DFT results

compound & symmetry & system & theory & calculated Eg [eV] \\
\hline
rhombohedral ordered PbS0.2Te0.8 (11-20) & R-3m & 9.0 Å film & HSE06 hybrid DFT & 1.5 \\
KInSbH & R3m & - & HISS & 1.7 \\
tetragonal Ba4SnF10 & I4/m & - & HSE06 hybrid DFT & 6.0 \\
Fe3Co4 & - & slab cut parallel to the (001) plane, about 10 Å thick ({100} on the underlying cubic axes), with Ni for the outermost Co & PBEsol+DMFT & 0.0 \\